DFT results

Formula  Space group  Theory  Magnetization M [Bohr magnetons per atom]
KBa2NbO4(O2)  Pnma  DFT (r2SCAN)  0.00
Li2Ca5(CO3)6·2H2O  Pc  HSE06+D3  0.00